sX-LDA predicts that Sr2SiF8 (C2/m) has a calculated lowest direct band-gap energy E_dir of 8.872 eV.
HSEsol gives Si_Al in AlNb4C2P (P-6m2) (1 in 4) (remark: doubtful: the cell isn't fully relaxed) a density of states within about 0.4 eV of the Fermi energy of 0.298 states/eV per atom.
PBEsol predicts that the (1 0 0) surface plane of CrCuBaAs2 (I-4m2) (4.1 Å film) has a γ_surf of 0.84 J/m2.
r²SCAN predicts that the (1 0 0) surface plane of ZrHf2CN2 (Immm) (9.7 Å film) has a γ_surf of 3.21 J/m2.